HSE06 predicts that ScAlN2 (P4/mmm) (+1.5% biaxial strain in the (100) plane) has a calculated E_g (direct) of 1.821 eV. PBE gives hcp Ru (P6₃/mmc, no. 194) a N(E) within ~0.2 eV of E_F of 0.811 states/eV per atom and a mean Fermi velocity ⟨v_F⟩ of 6.692 10⁵ m/s.